Calculated properties

PET-OMat-S+D3(BJ) (machine-learned potential) gives 1T-HfS2 [P-3m1] ([1-100], [11-20] shear strain component = +1.2%) an energy difference ΔE with respect to the unstrained lattice of 0.526 meV atom⁻¹ and a shear stress τ of 0.654 GPa.

PBEsol predicts that CaPtN [P42/mmc] has a volume per atom of 16 Å3/atom.